Simulation summary

Compound, Symmetry, Functional, Volume [Å³/atom]
Ge3Rh2Sc3, Cmcm, r²SCAN, 17.5
Cs2NaLuAt6, Fm-3m, r2SCAN+rVV10, 47.1
Br4K2Mn, P21/m, r2SCAN+U+rVV10, 33.1
Ga6In5Sn, C2/m, r²SCAN, 22.3
Cs2P2Se6Zn, P-1, r2SCAN+rVV10, 30.1
Zr2NbAu, P4/mmm, r²SCAN, 20.0
Cl6Cu2Os, R-3, r2SCAN+rVV10, 20.7
Nd2Rb2Se6Zr, C2/m, r2SCAN+rVV10, 32.8
C3TaZr2, Pnma, r²SCAN, 12.3
Ba3Cu4Si4, C2/m, r²SCAN, 22.3
IrMgP, P21/c, r²SCAN, 15.5
AlBMn, C2/m, r²SCAN, 10.4
AuBiZn, Cmcm, r2SCAN+rVV10, 22.1
Ba5Bi2Sb, Pbam, r2SCAN+rVV10, 43.9
Ag4Sc3Si4, Immm, r²SCAN, 17.6
Ga2Pt5Sr, Immm, r²SCAN, 17.8